Calculated properties

crystal  space group  method  result
PdZn2F8  C2/m, monoclinic  r2SCAN+SOC  valence-band spin splitting Δv 0.00 meV; k-linear spin-splitting coefficient of the valence band 0.00 eV Å; SOC-induced conduction-band spin splitting 0.00 meV; linear spin-splitting coefficient of the conduction band 0.00 eV Å
InB3O6  Ibam, orthorhombic  r2SCAN+SOC  valence-band spin splitting Δv 0.00 meV; k-linear spin-splitting coefficient of the valence band 0.00 eV Å; SOC-induced conduction-band spin splitting 0.00 meV; linear spin-splitting coefficient of the conduction band 0.00 eV Å
H6O2HfF6  P-3m1, trigonal  r2SCAN+SOC  valence-band spin splitting Δv 0.00 meV; k-linear spin-splitting coefficient of the valence band 0.00 eV Å; SOC-induced conduction-band spin splitting 0.00 meV; linear spin-splitting coefficient of the conduction band 0.00 eV Å
uranium difluoride dioxide  R-3m, rhombohedral  r2SCAN+SOC  valence-band spin splitting Δv 0.00 meV; k-linear spin-splitting coefficient of the valence band 0.00 eV Å; SOC-induced conduction-band spin splitting 0.00 meV; linear spin-splitting coefficient of the conduction band 0.00 eV Å
ScSrAsO  Pmc2_1, orthorhombic  r2SCAN+SOC  valence-band spin splitting Δv 10 meV; k-linear spin-splitting coefficient of the valence band 0.27 eV Å; SOC-induced conduction-band spin splitting 0.00 meV
K2Sc2ZrS6  C2/m  r2SCAN+SOC  valence-band spin splitting Δv 0.00 meV; k-linear spin-splitting coefficient of the valence band 0.00 eV Å; SOC-induced conduction-band spin splitting 0.00 meV; linear spin-splitting coefficient of the conduction band 0.00 eV Å
RuC3O3Br2  C2/m  r2SCAN+SOC  valence-band spin splitting Δv 0.00 meV; k-linear spin-splitting coefficient of the valence band 0.00 eV Å; SOC-induced conduction-band spin splitting 0.00 meV; linear spin-splitting coefficient of the conduction band 0.00 eV Å
mercury(II) sulfide  P6_3/m, hexagonal  r2SCAN+SOC  valence-band spin splitting Δv 0.00 meV; k-linear spin-splitting coefficient of the valence band 0.00 eV Å; SOC-induced conduction-band spin splitting 0.00 meV; linear spin-splitting coefficient of the conduction band 0.00 eV Å
TeSe3O9  Cc, monoclinic  r2SCAN+SOC  valence-band spin splitting Δv 0.00 meV; SOC-induced conduction-band spin splitting 9 meV; linear spin-splitting coefficient of the conduction band 0.08 eV Å
PbNaCsCl6  P312, trigonal  r2SCAN+SOC  valence-band spin splitting Δv 21 meV; SOC-induced conduction-band spin splitting 0.00 meV
Fr2ZrI6  Fm-3m  r2SCAN+SOC  valence-band spin splitting Δv 0.00 meV; k-linear spin-splitting coefficient of the valence band 0.00 eV Å; SOC-induced conduction-band spin splitting 0.00 meV; linear spin-splitting coefficient of the conduction band 0.00 eV Å
BiCs2Sb2  Fmmm, orthorhombic  r2SCAN+SOC  valence-band spin splitting Δv 0.00 meV; k-linear spin-splitting coefficient of the valence band 0.00 eV Å; SOC-induced conduction-band spin splitting 0.00 meV; linear spin-splitting coefficient of the conduction band 0.00 eV Å
C21H19P  P1, triclinic  r2SCAN+SOC  valence-band spin splitting Δv 0.00 meV; SOC-induced conduction-band spin splitting 0.00 meV
Cs3TaTe2S2  Fmm2  r2SCAN+SOC  valence-band spin splitting Δv 17 meV; k-linear spin-splitting coefficient of the valence band 0.10 eV Å; SOC-induced conduction-band spin splitting 10 meV; linear spin-splitting coefficient of the conduction band 0.25 eV Å
SnAgCsF6  P312, trigonal  r2SCAN+SOC  valence-band spin splitting Δv 5 meV; SOC-induced conduction-band spin splitting 0.00 meV
C12H15Cl2NO2S  Cc, monoclinic  r2SCAN+SOC  valence-band spin splitting Δv 2 meV; SOC-induced conduction-band spin splitting 0.00 meV